Task: estimate the DFT-LDA result for a sheet of GeSb2S2Te2 (R3m) (1 layer).
Answer: enthalpy of formation -0.13 eV atom⁻¹

Task: estimate the RPBE result for Ca2PbF6 (P-3m1) (remark: doubtful: it includes the strain energy of another functional's geometry).
Answer: enthalpy of formation -3.46 eV atom⁻¹

Task: estimate the DFT (PBE) result for AlNO4 (I-4).
Answer: enthalpy of formation -1.02 eV atom⁻¹

Task: estimate the optB88-vdW result for a nanosheet of GeBiGaSe4 (remark: doubtful: it includes the strain energy of another functional's geometry).
Answer: enthalpy of formation -0.31 eV atom⁻¹

Task: estimate the DFT-LDA result for K3LiNb4O12 (R3m) (remark: doubtful: it includes the strain energy of another functional's geometry).
Answer: enthalpy of formation -2.79 eV atom⁻¹

Task: estimate the MACE-MPA-0 (machine-learned potential) result for WMo3Te8 (Pm) (remark: doubtful: it includes the strain energy of another functional's geometry).
Answer: enthalpy of formation -0.22 eV atom⁻¹

Task: estimate the r2SCAN meta-GGA result for PtPdGeSi (Pmc2_1) (remark: doubtful: it includes the strain energy of another functional's geometry).
Answer: enthalpy of formation -0.50 eV atom⁻¹

Task: estimate the PET-MAD-S 1.6 (machine-learned potential) result for AlIn2B3N6 (P31m).
Answer: enthalpy of formation -0.33 eV atom⁻¹

Task: estimate the DFT-LDA result for ScBi2AlO6 (R3).
Answer: enthalpy of formation -2.62 eV atom⁻¹

Task: estimate the DFT (PBE) result for Hf3ZrCN3 (Amm2).
Answer: enthalpy of formation -1.61 eV atom⁻¹

Task: estimate the PET-OMat-S+D3(BJ) (machine-learned potential) result for Hf2ZrS5Se (Cm).
Answer: enthalpy of formation -1.64 eV atom⁻¹

Q: What does r2SCAN meta-GGA give for ordered PdSi0.5Ge0.5 (Pmc2_1)?
A: The enthalpy of formation is -0.45 eV atom⁻¹.

Task: estimate the PW91 result for Pd2Ni2AuIn5 (Pm) (remark: doubtful: it includes the strain energy of another functional's geometry).
Answer: enthalpy of formation -0.26 eV atom⁻¹

Task: estimate the PET-OMat-S (machine-learned potential) result for ordered KBr0.25Cl0.75 (Im-3m).
Answer: enthalpy of formation -1.96 eV atom⁻¹

Q: What does DFT (PBE) give for PtNiGeSi (Pmc21) (remark: doubtful: it includes the strain energy of another functional's geometry)?
A: The enthalpy of formation is -0.45 eV atom⁻¹.

Task: estimate the r2SCAN meta-GGA result for titanium orthosilicate (TiSiO4) (I4_1md) (remark: doubtful: it includes the strain energy of another functional's geometry).
Answer: enthalpy of formation -2.96 eV atom⁻¹

Task: estimate the DFT (PBEsol) result for SnPb5C2Ge4 (C2).
Answer: enthalpy of formation 0.74 eV atom⁻¹

Q: What does SevenNet-0+D3(BJ) (machine-learned potential) give for TiSiN2O (Cm)?
A: The enthalpy of formation is -1.77 eV atom⁻¹.

Experimentally, MgSiO3 (R-3) has a formation enthalpy of -1509 kJ/mol, or -3.128 eV/atom (akimotoite, 298 K).
Task: estimate the DFT-LDA result for magnesium metasilicate ilmenite.
Answer: enthalpy of formation -3.13 eV atom⁻¹

Q: What does DFT-LDA give for a nanosheet of vanadium(IV) selenide (VSe2) (P-3m1) (1 layer) (remark: not the ground state; doubtful: it includes the strain energy of another functional's geometry)?
A: The enthalpy of formation is -0.66 eV atom⁻¹.

Q: What does DFT (PBEsol) give for CdHg3Zn2Te6 (P1)?
A: The enthalpy of formation is -0.26 eV atom⁻¹.

Task: estimate the PET-OMat-S (machine-learned potential) result for AuCu2 (P-3m1).
Answer: enthalpy of formation 0.04 eV atom⁻¹

Task: estimate the r2SCAN meta-GGA result for Ga4Al2P5N (C2).
Answer: enthalpy of formation -0.58 eV atom⁻¹

As measured, Al2S3 (P61) has a formation enthalpy of -172.9 kcal/mol (298 K, combustion microbomb calorimetry).
Q: What does DFT (PBE) give for hexagonal alpha-dialuminum trisulfide?
A: The enthalpy of formation is -1.08 eV atom⁻¹.